Simulation summary

With DFT-HSE06, we obtain for the point defect Zn_Cu in Al₅CuHf (space group P4/mmm) (substituted fraction x = 1/4) a density of electronic states g(E) within roughly 0.4 eV on either side of the Fermi level of 0.346 states/eV per atom.
With DFT (LDA), we obtain for a (101)-oriented AlAu surface (space group P4/nmm) (thickness t = 8.8 Å) (remark: doubtful: it includes the strain energy of another functional's geometry) a surface energy per unit area of 1.35 J m⁻².
With MACE-MPA-0 (machine-learned potential), we obtain for a (100)-oriented Co₂La₂Mg₃ surface (space group C2/m) (thickness t = 14.9 Å) a surface energy per unit area of 0.58 J m⁻².
In the lab, Cr2B (I4/mcm) shows a = 5.18, c = 4.31 Å (Fe2B type). With DFT-r2SCAN, we obtain for dichromium boride (space group I4/mcm) a cell parameter a of 5.108 angstrom and a lattice parameter c of 4.245 angstrom.
With DFT (LDA), we obtain for Pt₂Se₆Sn (space group P3̄1m) (remark: doubtful) an electron effective mass of 0.54 mₑ.
Calculations on the neutral point defect Vac_Cu in BiCu₂Sc₂ (space group P4/mbm) (pure-element reservoirs, 30-atom supercell) with r2SCAN+rVV10 yield an E_f of 0.63 eV.
With DFT-HSE06, we obtain for TiPt2Al4 (space group R-3m) a calculated E_g of 0.00 eV.
Calculations on a (001)-oriented film of Sn₂Sr₅ (≈8 Å thick, Sn → Pb substitution at the outermost Sn sites) with DFT-HSE06 yield an electron affinity χ of 2.82 eV.